DFT results

Crystal; Symmetry; Method; Net magnetic moment [μB per atom]
orthorhombic TaTe4Tl3; Pnma, orthorhombic; r2SCAN+rVV10; 0.00
rhombohedral CaNi3O6; R-3, rhombohedral; r2SCAN+U; 0.00